DFT results

r2SCAN gives YCoSi3 in Cmcm a density of 4.95 g/cm³, an energy above competing phases of 53 meV/atom, a cohesive energy of 5.14 eV/atom and a states at Fermi level of 0.31 per eV per atom. r2SCAN gives CaHg2 in P6/mmm a density of 9.69 g/cm³, an energy above competing phases of -37 meV/atom, a cohesive energy of 1.53 eV/atom and a states at Fermi level of 0.42 per eV per atom.